crystal, case, method, remark, result
AlN(0001) with 3/4 ML NH2 and 1/4 ML NH3 on the top-layer Al atoms, "reaction Hacac → C5H7O2* + H* (Hacac = acetylacetone (enol)), surface cell area 1.00 nm², p = 10 Pa", transition-state theory on rev-vdW-DF2//r2SCAN+rVV10, "this method missed its lab check on sticking probabilities; from a constrained structure, not a true saddle; the polar slab has an unscreened field; with estimated vibrations", "Arrhenius activation energy Ea with the adsorbed state as initial state, T = 250 °C 0.66 eV; log10 of the first-order rate constant for reaction of the adsorbed species, in s⁻¹, at 250 °C 6.5; decadic logarithm of the reverse reaction rate constant, k in s⁻¹, at 250 °C 7.3; log10(forward TOF / s⁻¹) at 250 °C, without the back reaction -1.9"
the gas-phase ion-pair formation e⁻ + ZnMe2(OMe2) → ZnMe(OMe2)⁺ + CH3⁻ + e⁻, -, ωB97M-V//ωB97X-D3(BJ), not checked against measurements, thermochemical threshold Eth(0 K) 8.34 eV
o-HfO2 (Pbcn), σij = 0 for all components, r2SCAN meta-GGA, not checked against measurements, relative energy with respect to the ferroelectric Pca2_1 phase 20.4 meV per formula unit
amorphous InGaZnO_x (In/Ga/Zn molar ratio 3/1/2), "O atom (bonded to 1 In, 1 Ga and 2 Zn at 1.90 to 2.23 Å), no defects, quench #7", r2SCAN with semicore states, such values missed their lab check; a learned potential made the glass, C_Q (e²qQ/h) of ¹⁷O 1.82 MHz